[r²SCAN-D4//ωB97X-D3(BJ)] gaseous HfI4, name: hafnium tetraiodide (remark: not checked against measurements; probably a little low, as the bonds to iodine come out too short): E(neutral) − E(anion) with both at the neutral equilibrium geometry = 1.19 eV, vertical electron detachment energy of the anion = 1.89 eV